{"compound": "Ru(0001), with a quarter layer of O in hcp hollows (2×2)", "system": "C atom (bonded to 3 H and C) of intact adsorbed HNEtMe, coverage 0.99 per nm²", "method": "PBEsol ΔSCF on r²SCAN+rVV10 geometries", "remark": "its lab check passed, but had no case like this; the hole is probably overscreened in this small cell", "E_B(C 1s) (E_F = 0, calibrated to one experimental line) [eV]": 285.22}
{"compound": "OH-terminated α-cristobalite SiO2(101) with 4.9 OH nm⁻² as single silanols", "system": "reaction O-Zr(MeCp)2(OMe)* + NH3 → O-Zr(MeCp)2(NH2)* + MeOH (co-reactant's ligand exchange; following O-H* + Zr(MeCp)2Me(OMe) → O-Zr(MeCp)2(OMe)* + CH4; the grafted Zr is bonded to one O of the surface), computational cell spanning 1.63 nm^2", "method": "transition-state theory on rev-vdW-DF2//r²SCAN+rVV10", "remark": "r2SCAN+rVV10 missed its lab check on barriers; the products lie above the transition state", "common logarithm of the reaction rate in s⁻¹ per open site under 1 Torr of reactant gas at 100 °C": -0.4, "common logarithm of the reaction rate in s⁻¹ per open site under 1 Torr of reactant gas at 200 °C": 0.1, "common logarithm of the reaction rate in s⁻¹ per open site under 1 Torr of reactant gas at 300 °C": 0.5, "common logarithm of the reaction rate in s⁻¹ per open site under 1 Torr of reactant gas at 400 °C": 0.8, "common logarithm of the rate coefficient in s⁻¹ for reaction from the adsorbed state at T = 100 °C": 3.3, "common logarithm of the rate coefficient in s⁻¹ for reaction from the adsorbed state at T = 200 °C": 5.2}
{"compound": "gas-phase dissociative ionization e⁻ + CoFCl(tmeda) → CoF(tmeda)⁺ + Cl + 2 e⁻", "system": "tmeda: tetramethylethylenediamine", "method": "ωB97M-V//ωB97X-D3(BJ)", "remark": "not checked against measurements", "thermochemical threshold at 0 K [eV]": 9.84}
{"compound": "shorted capacitor of polar (Pca21) ZrO2 (001) on Ti-ended TiN(111) and under Mo(110)", "system": "8 cation planes thick, rock-salt TiN and bcc Mo strained to fit the film, abrupt single-domain model, polarization counted from cubic fluorite, polarized away from the top interface, at the interface that the polarization points toward", "method": "r²SCAN+rVV10", "remark": "not checked against measurements; the film reconstructed here", "height of the first electrode layer above the film's outermost cations [angstrom]": 2.61, "first-layer buckling of the electrode [angstrom]": 0.28, "Q_Bader/A of the electrode's nearer half [e/nm²]": 5.66, "Bader atomic charge averaged over the film's outermost O atoms [e]": -1.42, "max. height of film O above the film's terminating cation layer [angstrom]": 1.53}
{"compound": "amorphous Ga-Zn-O with Ga:Zn = 1:5", "system": "Zn atom (neighbours O at 1.88, 1.89 and 1.94 Å; nearest metal Zn at 2.80 Å; 2.35 Å from the defect) at an O vacancy (charge +2; the missing O was bonded to 1 Ga and 3 Zn; nearest metals Zn at 1.8 Å, Zn at 2.1 Å, Zn at 2.3 Å, Ga at 2.5 Å and Zn at 3.2 Å)", "method": "HSE06 on r²SCAN geometries", "remark": "such values missed their lab check; a learned potential made the glass", "⁶⁷Zn quadrupole coupling C_Q (eQV_zz/h) [MHz]": 53.6, "EFG tensor asymmetry": 0.37}
{"compound": "cleavage of the Ti–N bond in Ti(OH)3-NHTi(OH)3 by HO2⁻ in aqueous solution, the O-O bond of the attacking HO2⁻ staying whole, Ti(OH)3-NHTi(OH)3 modelling oxidized Ti nitride surfaces", "system": "3 additional explicit water molecules, 1 M etchant, pathway in which the metal first binds the incoming group", "method": "ωB97M-V/C-PCM//B3LYP-D4", "remark": "this method missed its lab check; the change with temperature is unreliable; the metal has fewer neighbors than in many solids, so may react far more easily than its film; the metal may hold too few waters; ωB97M-V's barriers on metals are below measured ones; forms with a further bridge, which can be much lower, were left out", "common logarithm of the transition-state theory (TST) rate per bond per second in 1 molar etchant at 80 °C": 10.7}
{"compound": "amorphous In-Ga-Zn-O (In:Ga:Zn = 10:1:1)", "system": "O atom (bonded to 3 In and 1 Ga; 3.99 Å from the defect) at an O vacancy with one H 2.1 Å away (charge -1; as H on metal; the missing O was bonded to 3 In and 1 Zn; the metals nearest to the vacant site are In at 1.6 Å, In at 1.8 Å, Zn at 2.4 Å, In at 2.8 Å and In at 3.5 Å)", "method": "r2SCAN", "remark": "such values missed their lab check; a learned potential made the glass; it may ionize in a larger cell; metals trap two of the electrons, and in HSE06 such forms are almost never as stable as charge +1", "nuclear quadrupole coupling constant C_Q of ¹⁷O [MHz]": -2.53, "EFG tensor asymmetry": 0.74}
{"compound": "monoclinic HfO2", "space_group": "P21/c", "system": "Si on Hf's site next to interstitial Cu, charge +3, atom: O with 1 Cu at 1.82 Å, 1 Si at 1.86 Å and 2 Hf at 2.43 to 2.52 Å, 1.8 Å from the defect", "method": "r²SCAN ΔSCF", "remark": "such values missed their lab check; less sure, as charge may have moved towards the hole", "oxygen 1s core-electron binding energy minus its value at the same site in the defect-free lattice [eV]": 1.72, "O 1s core-level binding energy shift relative to the average over O sites in the perfect crystal [eV]": 1.47, "core-hole screening component of the oxygen 1s XPS chemical shift vs. the same crystallographic site in the defect-free crystal [eV]": -0.65}
{"compound": "pristine Rh(111)", "system": "band of the antisymmetric deformation of CH3 bonded to C (the higher in wavenumber of 2 such; one mode per cell) at the reacting site before the step Et* + H* → C2H6 (earlier: C2H6 dissociates at a bond to H), slab model with a cell area of 1.0 nm²", "method": "r²SCAN+rVV10", "proportion of the band due to the named motion [%]": 75}
{"compound": "amorphous Ga-Zn-O with Ga:Zn = 1:2", "system": "Ga atom (bonded to 4 O at 1.81 to 1.89 Å), pristine structure from quench run 3", "method": "r2SCAN", "remark": "such values missed their lab check; a learned potential made the glass", "⁷¹Ga C_Q [MHz]": -18.5, "EFG tensor asymmetry": 0.51}
{"compound": "4H-SiC(0001) slab with one H adsorbed on every first-layer Si atom", "system": "band of the Si-H stretch of SiH bonded to three C (4 modes per cell) at the reacting site after the step Si-H* + Hf(NMe2)4 → Si-Hf(NMe2)3* + HNMe2, slab model with a cell area of 1.0 nm²", "method": "r²SCAN+rVV10", "remark": "the product may have lower forms", "minimum harmonic wavenumber among the band's modes [cm⁻¹]": 2136, "upper end of the band's harmonic frequency range [cm⁻¹]": 2150, "ω_harm for an E-field along the surface normal [cm⁻¹]": 2150, "harmonic IR band position for light polarized parallel to the surface [cm⁻¹]": 2145}
{"compound": "zincite (zinc oxide)", "system": "Cu-S pair (CuZn–SO), charge 0, spin 1/2, about Cs symmetry, nucleus: O with 3 Zn at 1.94 Å and 1 Cu at 2.12 Å, 2.12 Å from the atom with the most spin", "method": "PBEsol on HSE06 geometries", "remark": "rough, as it's sensitive to the k-mesh", "isotropic hyperfine parameter a for ¹⁷O [MHz]": 4.59, "uniaxial hyperfine constant b of the oxygen-17 nucleus (A∥ = a + 2b) [MHz]": -1.24}
{"compound": "bare Al(111) surface", "system": "C atom (bonded to 3 H and C; one of 2 alike) of intact adsorbed AlMe2(OiPr), surface coverage 0.91 nm⁻²", "method": "PBEsol ΔSCF on r²SCAN+rVV10 geometries", "remark": "its lab check passed, but had no case like this; the hole is probably overscreened in this small cell", "E_B(C 1s) (E_F = 0, calibrated to one experimental line) [eV]": 285.30}
{"compound": "2H-aluminum nitride", "system": "Ta-for-Al substitution (TaAl), charge +1, spin 1/2, about Cs symmetry, nucleus: N with 3 Al at 1.91 Å and 1 Ta at 2.08 Å, 2.08 Å from the atom with the most spin", "method": "HSE06", "¹⁴N isotropic hyperfine coupling constant [MHz]": -3.27, "dipolar hyperfine coupling T of ¹⁴N (A∥ = A_iso + 2T) [MHz]": 2.30, "quadrupolar coupling constant C_Q for nitrogen-14 [MHz]": -0.50, "asymmetry parameter of the electric-field-gradient (EFG) tensor": 0.47, "spin-up minus spin-down electron count in the atom's Voronoi cell [electrons]": 0.059, "N_s↑ − N_s↓ in the atom's PAW sphere [electrons]": -0.001}
{"compound": "amorphous In-Ga-Zn oxide (In:Ga:Zn = 2:1:3)", "system": "O atom (neighbours Ga at 1.91 Å (which has 4 O), In at 2.16 Å (6 O), In at 2.19 Å (6 O), In at 2.30 Å (6 O)), defect-free, quenched sample 6, 1 eV broadening, energy scale calibrated to ZnO's measured peak", "method": "r²SCAN with half a core hole", "remark": "such values missed their lab check; a learned potential made the glass", "rising-edge energy at 0.25 Mb in the O K-edge absorption spectrum [eV]": 531.70, "center of gravity of the O K-edge absorption from 528 to 548 eV [eV]": 538.80, "1st peak energy in O K-XANES (of 2 peaks) [eV]": 533.5, "hν at the 2nd of 2 O K-edge absorption maxima [eV]": 538.4}
{"compound": "amorphous In-Zn-O with In:Zn = 2:1", "system": "O atom (bonded to 3 In and 1 Zn; 3.20 Å from the defect) at an O vacancy holding two H (charge 0; as two H on metals; the missing O was bonded to 4 In; nearest metals In at 1.9 Å, In at 2.1 Å, In at 2.4 Å, In at 2.6 Å and In at 3.4 Å)", "method": "r2SCAN", "remark": "such values missed their lab check; a learned potential made the glass", "nuclear quadrupole coupling constant C_Q of ¹⁷O [MHz]": 2.36, "EFG tensor asymmetry": 0.24}
{"compound": "SiF4 adsorbed on Si-terminated Mo5Si3(110)", "method": "rev-vdW-DF2", "remark": "this method missed its lab check", "binding energy to the surface (negative if bound) [eV]": -0.22, "reaction energy to form it from the gases HF, SiH4 and H2 [eV]": -5.38}
{"compound": "aqueous In(OH)F(H2O)-NHIn(OH)2(H2O) + OH⁻ reaction (In–N cleavage, InN cluster model)", "system": "hydrolytic pathway, 1 M etchant, 3 added explicit waters", "method": "PBE0-D3(BJ)/SMD//B3LYP-D4", "remark": "this method missed its lab check; the change with temperature is unreliable; the metal has fewer neighbors than in many solids, so may react far more easily than its film; the metal may hold too few waters; ωB97M-V's barriers on metals are below measured ones; forms with a further bridge, which can be much lower, were left out", "common logarithm of the transition-state theory (TST) rate per bond per second in 1 molar etchant at 80 °C": 4.7}
{"compound": "amorphous In-Ga-O with In:Ga = 1:2", "system": "O atom (bonded to 2 In and 2 Ga; 3.18 Å from the defect) at an O vacancy holding one H (charge -1; as H on metal; the missing O was bonded to 3 Ga; nearest metals Ga at 1.6 Å, In at 2.2 Å, Ga at 2.3 Å, Ga at 2.9 Å and Ga at 3.4 Å)", "method": "LAK on r²SCAN geometries", "remark": "such values missed their lab check; a learned potential made the glass; metals trap two of the electrons, and in HSE06 such forms are almost never as stable as charge +1", "nuclear quadrupole coupling constant C_Q of ¹⁷O [MHz]": 1.57}
{"compound": "3C-gallium phosphide", "system": "O-Zn pair (OP–ZnGa), charge 0, atom: P with 1 Zn at 2.29 Å and 3 Ga at 2.34 to 2.36 Å, 2.3 Å from the defect", "method": "r²SCAN ΔSCF", "remark": "such values missed their lab check, which had only other elements; one k-point can split like atoms by about 0.3 eV", "P 2p BE shift vs. pristine crystal [eV]": -0.24, "P 2p initial-state CLS vs. defect-free bulk [eV]": -0.28, "final-state term of the P 2p CLS (referenced to the defect-free bulk) [eV]": 0.04}
{"compound": "gaseous InMe2(dmae)", "system": "name: (2-dimethylaminoethoxo)dimethylindium", "method": "G0W0@ωB97X-D3(BJ)//ωB97X-D3(BJ)", "remark": "not checked against measurements", "vertical ionization energy from occupied level 20 (counted from the HOMO, degenerate levels as one) [eV]": 23.8, "vertical ionization energy from occupied level 21 (counted from the HOMO, degenerate levels as one) [eV]": 23.9, "vertical ionization energy from occupied level 22 (counted from the HOMO, degenerate levels as one) [eV]": 28.8, "vertical ionization energy from occupied level 23 (counted from the HOMO, degenerate levels as one) [eV]": 29.6}
{"compound": "wurtzite Al0.67Sc0.33N(0001) film sandwiched between two Mo(110) electrodes under short-circuit boundary conditions", "system": "8 cation planes thick, ordered alloy with zigzag chains of the rarer cation, bcc Mo strained to fit the film, abrupt single-domain model, with 1/3 N removed and 1/3 O added for each outermost cation at its top interface, polarized toward the top interface, at the interface that the polarization points away from", "method": "r²SCAN+rVV10", "remark": "not checked against measurements", "areal density of Sc(film)–Mo(electrode) contacts [per nm²]": 15.7, "minimum d(Sc–Mo) across the interface (film Sc, electrode Mo) [angstrom]": 2.74, "interatomic distance averaged over Sc(film)···Mo(electrode) contacts [angstrom]": 3.28}
{"compound": "polar orthorhombic (Pca21) ZrO2 with La on 12.5% of the cation sites and Mo on 6.25% of the cation sites", "system": "stress-free, one quasi-random Zr26La4Mo2O64 cell, uniform polarization reversal through the tetragonal structure", "method": "r2SCAN", "remark": "the same calculation in r2SCAN+rVV10 missed its lab check; probably an upper bound; the tetragonal structure is distorted; real films switch at far lower fields", "intrinsic coercive field from the maximum slope of the switching path, forward [MV/cm]": 4.2, "E_c,int from the path's maximum slope, backward direction [MV/cm]": 14.5}
{"compound": "ScBr3 + CH3C(O)OH → Sc(CH3C(O)O)Br2 + HBr (protonolysis, gas phase)", "method": "ωB97X-D3(BJ)", "ΔS‡ (298 K, 1 bar, singlet path, vs. separated reactants) [J/(mol K)]": -167.5, "ΔE_ZPE (singlet TS minus separated reactants) [kJ mol⁻¹]": -12.8}
{"compound": "(10-10) slab in vacuum with 6 cation layers cleaved from bulk wurtzite AlN (space group P6_3mc)", "system": "p(3×2), clean surfaces, 1 La on Al sites per 92 Å², dopants one cation layer below the surface", "method": "r²SCAN+rVV10", "remark": "not checked against measurements", "mean La ECoN": 3.9, "mean La–ligand bond length [angstrom]": 2.359, "average Bader effective charge of La [e]": 1.81, "avg. bond-vector change (far from dopants) [angstrom]": 0.00}
{"compound": "rutile tin dioxide", "space_group": "P42/mnm, no. 136", "system": "N-Zn pair (NO–ZnSn), charge 0, spin 1/2, about C1 symmetry, nucleus: N with 1 O at 1.34 Å and 2 Sn at 2.16 to 2.17 Å, part of the defect and with the most spin", "method": "DD-PBE0 on HSE06 geometries", "remark": "the sign means little, as η is near 1", "quadrupolar coupling constant C_Q for nitrogen-14 [MHz]": 4.02}
{"compound": "corundum (alumina)", "system": "Ga-Y pair (GaAl–YAl), charge +1, spin 1/2, about C1 symmetry, nucleus: O with 3 Al at 1.87 to 2.00 Å, with the most spin", "method": "HSE06", "isotropic hyperfine parameter a for ¹⁷O [MHz]": -45.7, "uniaxial hyperfine constant b of the oxygen-17 nucleus (A∥ = a + 2b) [MHz]": -109, "¹⁷O C_Q [MHz]": -11.5, "asymmetry parameter of the electric-field-gradient (EFG) tensor": 0.24, "spin-up minus spin-down electron count in the atom's Voronoi cell [electrons]": 0.682, "N_s↑ − N_s↓ in the atom's PAW sphere [electrons]": 0.011}
{"compound": "InP (F-43m) with Pb on 3.12% of the In sites (6.1×10²⁰ cm⁻³)", "system": "periodic array of neutral dopants, at the undoped r2SCAN+rVV10 lattice, no spin-orbit coupling", "method": "TASK on r²SCAN geometries", "remark": "not checked against measurements", "calculated mean energy of the minority-spin Pb s level in the gap (above the valence band edge) [eV]": 1.59, "calculated bottom of the minority-spin Pb s level in the gap (above the valence band edge) [eV]": 1.46, "calculated top of the minority-spin Pb s level in the gap (above the valence band edge) [eV]": 1.65, "filling of the minority-spin Pb s level in the gap [%]": 0.0, "share on Pb of the minority-spin Pb s level in the gap [%]": 28}
{"compound": "a Si dangling bond (backed by one Ge, one O and one Si) near the interface of SiO2 on Si0.5Ge0.5(001) strained to Si", "system": "0.7 Å into the Si0.5Ge0.5 from interface 2, total charge 0, reaction: Si-H + H′2 → Si-H′ + HH′", "method": "RPBE + transition-state theory with a kT/h prefactor", "remark": "one path at one site in one model; the reactants have a lower arrangement; the same calculation in HSE06 missed its lab check", "common logarithm of the forward rate coefficient in s⁻¹, with zero-point correction, at 125 °C": -5.0, "common logarithm of the forward rate coefficient in s⁻¹, with zero-point correction, at 400 °C": 2.5}
{"compound": "Ga DB (As_2O back-bonded) near Al2O3/GaAs(001) with Ga termination", "system": "0.5 Å into the GaAs from interface 2, the lower cation-terminated (001) face of GaAs against Al2O3, total charge 0, reaction: Ga• + H2 → Ga-H + H", "method": "LC-ωPBE", "remark": "one path at one site in one model; not checked against measurements", "E(separated products) − E(separated reactants) [eV]": 1.07}
{"compound": "a-MgAl2O4", "system": "one Ar atom, at one cell's bottleneck, in a ring of 4 Al, 1 Mg and 5 O atoms, centred 1.29 Å from the nearest atom of the undisturbed glass, closest contact Ar to Al 2.23 Å, at the transition state", "method": "r²SCAN+rVV10", "remark": "a learned potential made the glass; bonds of the glass change; a lower path may be missing", "q_Bader(Ar) [e]": -0.11, "max. glass-atom displacement [angstrom]": 1.80, "strain energy E_strain of the host glass [eV]": 2.69, "residual network strain energy once the penetrant is removed [eV]": 0.66}
{"compound": "Sb-doped 2H-WSe2 (P63/mmc, 6.25% of Se sites substituted, 2.0×10²¹ cm⁻³)", "system": "bulk layered host at its undoped r2SCAN+rVV10 lattice constants, regularly spaced neutral dopants, without spin-orbit effects", "method": "TASK on r²SCAN+rVV10 geometries", "remark": "the same calculation in HSE06 missed its lab check", "optical (conductivity) effective mass of holes in the c direction (undoped host, RBA, same carrier density) [m_e]": 1.58, "m_opt,⊥c of the pristine host under rigid-band hole doping to the same carrier concentration [m_e]": 0.708}